[ωB97M-V//ωB97X-D3(BJ)] gas-phase dissociative electron attachment e⁻ + SbH2(SiMe3) → SbH2⁻ + SiMe3 (remark: not checked against measurements): Eth (thermochemical, 0 K) = 1.33 eV
[B2GP-PLYP-D3(BJ)//ωB97X-D3(BJ)] gas-phase DEA reaction RuBr3 + e⁻ → RuBr2⁻ + Br (remark: not checked against measurements): Eth (thermochemical, 0 K) = -0.70 eV
[CCSD(T)//ωB97X-D3(BJ)] the gas-phase ion-pair formation e⁻ + MeOCH2CH2OMe → CH3OCH2CH2O⁺ (as loosely held pieces) + CH3⁻ + e⁻, parent molecule: 1,2-dimethoxyethane (remark: not checked against measurements): Eth (thermochemical, 0 K) = 9.03 eV
[r²SCAN-D4//ωB97X-D3(BJ)] the gas-phase dissociative electron attachment e⁻ + CF2=CH → CF2C⁻ + H, parent molecule: 2,2-difluorovinyl radical (remark: not checked against measurements): Eth (thermochemical, 0 K) = 2.14 eV
[PBE0-D3(BJ)//ωB97X-D3(BJ)] dissociative (e,2e) reaction of gas-phase FeF2(CO)3 leading to neutral FeF(CO)3 and the F⁺ ion (remark: not checked against measurements; a ground state's spin is unsure): Eth (thermochemical, 0 K) = 21.16 eV
[B2GP-PLYP-D3(BJ)//ωB97X-D3(BJ)] gas-phase electron-impact dissociative ionization e + SiCl(OH) → Si(OH)⁺ + Cl + 2e (remark: not checked against measurements): Eth (thermochemical, 0 K) = 11.16 eV
[B2GP-PLYP-D3(BJ)//ωB97X-D3(BJ)] the gas-phase ion-pair formation e⁻ + SiMe2(nBu) → SiMe(nBu)⁺ + CH3⁻ + e⁻ (remark: not checked against measurements): Eth (thermochemical, 0 K) = 9.80 eV
[PBE0-D3(BJ)//ωB97X-D3(BJ)] gas-phase dissociative ionization e⁻ + SnH3(OSiMe3) → SnH3⁺ + OSiMe3 + 2 e⁻ (remark: not checked against measurements): Eth (thermochemical, 0 K) = 11.50 eV